Within PBEsol, alpha-MgH2 (space group P4_2/mnm, no. 136) (-1% uniaxial deformation along [110]) (remark: doubtful) is found to have a uniaxial stress σ (positive in tension) of -1.058 GPa.